Task: estimate the PBEsol result for a 2D sheet of SbSe$_2$.
Answer: electron affinity 4.07 eV

Task: estimate the PBEsol result for Nb$_2$Fe$_2$O$_7$(010) [C2/m, No. 12] (4.0-Å-thick slab).
Answer: electron affinity 4.76 eV

Q: What does rVV10 give for a 2D sheet of SbTeCl [P3m1, No. 156] (number of layers: 1) (remark: doubtful)?
A: The electron affinity is 5.39 eV.

Task: estimate the HSE06 result for GaIn$_4$AsSb$_4$(100) [Imm2, No. 44] (9.0-Å-thick slab).
Answer: electron affinity 3.82 eV

Task: estimate the PBEsol result for a (100)-cut slab of Zn$_2$BeTe$_3$ (parent-cubic {110} orientation, thickness of about 8 Å, with replacement of the outermost tellurium by selenium).
Answer: electron affinity 3.75 eV

Q: What does HSE06 give for ZnCdMg$_2$O$_4$(100) [I$\bar{4}$2m, No. 121] (11.8-Å-thick slab)?
A: The electron affinity is 5.92 eV.

Task: estimate the PBEsol result for the (11-20) surface of YAgS2 [P3m1] (8.0 Å film).
Answer: electron affinity 3.17 eV

Q: What does LDA give for TcSrO$_3$(110) [C2/m, No. 12] (10.4-Å-thick slab)?
A: The electron affinity is 3.40 eV.

Task: estimate the r²SCAN result for Y$_3$C$_2$(11$\bar{2}$0) [P$\bar{3}$m1, No. 164] (7.2-Å-thick slab).
Answer: electron affinity 2.18 eV

Q: What does r²SCAN give for the (11-20) surface of InAl2NAs2 [P3m1] (3.9 Å film)?
A: The electron affinity is 3.49 eV.

Q: What does r2SCAN+D3(BJ)-ATM give for the (010) surface of Ag2GeS3 [Cc] (18.1 Å film)?
A: The electron affinity is 4.70 eV.

Q: What does HSE06+D3 give for a 2D sheet of PtSSe [Cm, No. 8] (2L) (remark: doubtful)?
A: The electron affinity is 4.63 eV.